Calculated properties

Formula, Symmetry, Case, Method, Remark, Net spin moment of the cell [μB], Largest spin moment on one atom [μB]
zinc silicate phase II, -, "In on the Si site, substituted fraction x = 1/4", r²SCAN, -, 1, 0.128
WMo3S5Se3, Cm, "Sb on the Mo site (site 1 of 3), substituted fraction x = 1/6", rev-vdW-DF2, -, 0.986, 0.219
ordered Mg0.25Zn0.75Cl2, P1, "S on the Cl site (site 4 of 8), substituted fraction x = 1/16", r²SCAN, -, 0.999, 0.549
ordered ZnSe0.75Te0.25, P3m1, "Cl on the Se site (site 1 of 3), doped with 16.7% chlorine", r²SCAN, "doubtful: the moment doesn't fit the electron count, so bands are partly filled on this k-mesh", 0.714, 0.229